Computed values

We ran HSE06 on scandium indium lead chloride (ScInPbCl₆) in P312 (remark: without LO-TO splitting) and found that its maximum zone-center phonon frequency (no LO-TO splitting) is 270 1/cm.